Q: What does r2SCAN give for tetragonal Gd2Zn [I4/mmm]?
A: The ρ is 7.89 g/cm3, the formation energy with respect to competing phases is -3 meV per atom, the energy of cohesion is 3.42 eV per atom and the density of states at the Fermi level is 0.77 per eV per atom.

Q: What does r2SCAN+rVV10 give for hexagonal GeN2Sc3 [P63/mmc]?
A: The modulus of rigidity (G) is 111 GPa and the Young's modulus E is 269 GPa.

Q: What does r2SCAN give for Dion–Jacobson perovskite Nb3O10RbSr2?
A: The E_f is -3.06 eV per atom.

Task: estimate the r2SCAN+rVV10 result for monoclinic Cu(NH3)2(C2N3)2 [P21/c].
Answer: elongation of the equilibrium crystal habit 1.96, Wulff shape flatness 1.15, percentage area of the main crystallographic form in the equilibrium habit 38 %, area-averaged γ of the equilibrium crystal shape (ECS) 0.20 J/m², energy of formation for a particle 5 nanometres in size 0.055 eV per atom and sphericity Ψ of the equilibrium particle shape 0.82

Q: What does r2SCANh give for rhombohedral Ge16O48SnZn15 [R3]?
A: The atomic volume is 10.0 Å³/atom.

Task: estimate the RPBE result for a tetragonal Au4Cr(121) slab [I4/m].
Answer: RPBE adsorption energy of OH 0.05 eV

Task: estimate the derived from HSE06, and from the study of doping limits (r2SCAN+rVV10, against HSE06's band edges) result for cubic MgS4Sc2 [Fd-3m].
Answer: energy difference between the n-type and p-type doping limits 2.35 eV

Task: estimate the HSE06 result for triclinic S3SnTl [P-1].
Answer: computed direct gap Eg^dir 2.33 eV and computed band gap including spin-orbit coupling 2.11 eV